Formula & Space group & Case & Method & Remark & Result \\
\hline
SiO$_{2}$ on the basal planes of 4H-SiC & - & C atom (bonded to 4 Si at 1.87 to 1.97 Å; 3.1 Å from the defect's centre; 1.3 Å into the 4H-SiC from the interface at the Si face (0001) of 4H-SiC) at a C vacancy (charge +2; 3.8 Å into the 4H-SiC from the interface at the Si face (0001) of 4H-SiC) in a stack & PBEsol ΔSCF on HSE06 geometries & atoms' shifts narrowly missed their lab check; one small model of the interface & C 1s BE shift (reference: mean peak position inside defect-free 4H-SiC) 1.05 eV; carbon 1s chemical shift excluding final-state screening, referred to the average photoemission line inside the defect-free SiC (4H polytype) 1.16 eV; final-state (FS) part of the carbon 1s photoemission line shift from the interior average of the 4H-SiC in the absence of the defect -0.11 eV \\
InP & F-43m & recoiling P atom, bonded to 4 In, 144-atom cell at 0 K, kicked about 3° off [100], 52° from pointing at a bonded neighbour, on a line that passes 1.9 Å from the In atom 4.5 Å ahead, one trajectory after a recoil of 10.9 eV & PBEsol on r2SCAN geometries & not checked against measurements & stored energy E$_{stored}$ of the displacement damage after structural relaxation 5.18 eV \\
amorphous In-Zn oxide (In:Zn = 1:1) & - & Zn atom (bonded to 4 O at 1.94 to 2.03 Å), defect-free, quenched sample 6 & LAK on r2SCAN geometries & such values missed their lab check; a learned potential made the glass & ⁶⁷Zn quadrupolar coupling constant C_Q 13.7 MHz \\
In-Ga-Zn oxide (amorphous, 1:4:1 metal atomic ratio) & - & O atom (bonded to 3 In; 2.38 Å from the defect) at interstitial H (charge -1; as a hydroxyl; nearest metals Ga at 2.4 Å, In at 2.7 Å, Ga at 3.0 Å, Ga at 3.3 Å and Ga at 3.4 Å) & HSE06 on r2SCAN geometries & such values missed their lab check; a learned potential made the glass; metals trap two of the electrons, and in HSE06 such forms are almost never as stable as charge +1; includes a lasting rearrangement of the glass & NQCC C_Q for ¹⁷O 5.17 MHz \\
amorphous InGaZnO$_{4}$ & - & O atom (bonded to 2 In, 1 Ga and 1 Zn; 2.93 Å from the defect) at an O vacancy (charge +2; the missing O was bonded to 3 In; nearest metals In at 2.1 Å, In at 2.2 Å, In at 2.4 Å, Ga at 3.2 Å and In at 3.3 Å) & LAK on r2SCAN geometries & such values missed their lab check; a learned potential made the glass & NQCC C_Q for ¹⁷O 2.83 MHz \\
HfSiO$_{4}$ & I4$_{1}$/amd & Si on the Hf site next to F substituting for O (Si$_{\mathrm{Hf}}$–F$_{\mathrm{O}}$), charge +2, spin 1/2, about C1 symmetry, nucleus: Si with 4 O at 1.57 to 1.67 Å, 1.67 Å from the atom with the most spin & r2SCAN on HSE06 geometries & the isotropic part lacks core polarization & isotropic part of the ²⁹Si hyperfine tensor 29.1 MHz; axial spin-dipolar term b of the ²⁹Si A-tensor (A∥ = a$_{iso}$ + 2b) -0.44 MHz \\
SiH2I2 adsorbed on Si-terminated MnP-type RhSi(011) (axes b < a < c) precovered with 12.6 Si per nm² & - & 1.58 nm² cell & optB88-vdW//rev-vdW-DF2 & the same calculation in rev-vdW-DF2 missed its lab check on clean surfaces; the search may have missed a lower arrangement of the layer & E$_{ads}$ (negative if bound) -0.75 eV \\
amorphous In-Zn-O with In:Zn = 1:2 & - & O atom (neighbours Zn at 1.97 Å (which has 4 O), Zn at 1.97 Å (5 O), In at 2.16 Å (5 O), In at 2.21 Å (5 O); 3.61 Å from the defect) at an O vacancy (charge +2; the missing O was bonded to 2 In and 2 Zn; nearest metals Zn at 2.1 Å, Zn at 2.3 Å, In at 2.4 Å, In at 2.4 Å and Zn at 2.8 Å), broadening = 1 eV, energy calibrated to expt. ZnO peak & r2SCAN with a full core hole & not checked against measurements; a learned potential made the glass; includes a lasting rearrangement of the glass & O K-edge XANES peak height (absolute cross section, peak 1 of 2) 0.97 Mb; X-ray absorption cross-section σ at the 2nd of 2 O K-edge peaks 0.50 Mb \\
(0001)-oriented β-Si$_{3}$N$_{4}$ with 6.0 NH$_{2}$ and 6.0 NH surface species per nm² & - & band of the symmetric N-H stretch of weakly hydrogen-bonded NH2 bonded to Si (2 modes per cell) at the reacting site after the step N-H* + SiPh(OMe)3 → N-SiPh(OMe)2* + MeOH, lateral cell size 1.5 nm² & rev-vdW-DF2 & such values missed their lab check in r2SCAN+rVV10; the product may have lower forms & intensity-weighted centroid of the harmonic frequencies 3370 cm⁻¹ \\
formation of [TiO(C$_{3}$H$_{3}$O$_{4}$)(H$_{2}$O)$_{3}$]⁺(aq) from [TiO(C$_{3}$H$_{4}$O$_{4}$)(H$_{2}$O)$_{4}$]²⁺(aq) with release of H⁺ and H$_{2}$O into solution & - & ligand, in any protonation state: malonate & ωB97M-V/SMD//B3LYP-D4 with 12 explicit outer waters & this method missed its lab check; the method's mean absolute error on like measurements is 1.6 log units & acid dissociation exponent at 25 °C -3.6; standard-state reaction Gibbs free energy (25 °C) -20.4 kJ mol⁻¹ \\
rutile TiO$_{2}$ & P4$_{2}$/mnm & Mg substituting for Ti (Mg$_{\mathrm{Ti}}$), M$_{tot}$ = 0 μ_B at q = 0, M$_{tot}$ = 1 μ_B at q = -1, metastable state at q = -1 & DD-r2SCAN & the same atoms are lower as another defect; one charge is never the lowest (negative U); depends on the cell's size & (0/−) acceptor level above the valence band 3.03 eV; (0/−) acceptor level below the conduction band 0.44 eV \\
initially bare Ge(100), with buckled dimers (p(2×2)), then modified (added HCl: 3.1 per nm²) & - & recoil ejection of GeCl from the surface, kick along the outward normal to the group GeCl as a whole, which has 3 Ge-Ge bonds to the surface and whose Ge lies 2.03 Å below the highest atom, 1.28 nm² cell at 0 K & HSE06 on r2SCAN geometries & the same calculation in r2SCAN missed its lab check on differences between elements' cohesive energies & frozen-geometry removal energy E$_{rem}$ of neutral GeCl 5.17 eV \\
reaction N2H4* → 2 NH2* on Ir(211) precovered with 1.6 hfac per nm² & - & 1.82 nm² cell, hfac: hexafluoroacetylacetonate & RPBE//rev-vdW-DF2 & the clean surface's cell may differ in width & E$_{TS}$(covered) − E$_{TS}$(clean), both relative to the gas phase -0.57 eV \\
reaction SiH3N(CH3)2* → N(CH3)2* + SiH3* on Ru/Si-terminated CsCl-type RuSi(110) precovered with 12.3 O per nm² & - & simulation cell of 0.97 nm² in the surface plane & r2SCAN+rVV10//rev-vdW-DF2 & the same calculation in rev-vdW-DF2 missed its lab check on clean surfaces' barriers; the surface itself rearranges; counts from the reactant's rearranged layer; the top may be too high, as its layer is in a higher form than the reactant's; the search may have missed a lower arrangement of the layer; may include a further rebuilding of the surface & E$_{TS}$ relative to the gas-phase reactant 1.76 eV \\
a Si vacancy near the interface of pseudomorphic Ge on Si(001) & - & 7.5 Å into the Si from interface 1, at a site bonded to 4 Si & DFT-HSE06 & one site in one model; this method missed its lab check & 29Si isotropic hyperfine interaction at the main spin-bearing atom, charge state -1 -368.3 MHz \\
hexagonal La2O3 & P-3m1 & N on O's site next to Y on La's site, charge 0, spin 1/2, on the O site with 6 La at a mean 2.73 Å, about Cs symmetry, nucleus: La with 6 O at 2.36 to 2.72 Å and 1 N at 2.71 Å, 2.71 Å from the atom with the most spin, mean of 2 alike & PBEsol on HSE06 geometries & the isotropic part lacks core polarization & ¹³⁹La isotropic hyperfine coupling constant 10.6 MHz; b(¹³⁹La) (A∥ = a$_{iso}$ + 2b) 16.1 MHz \\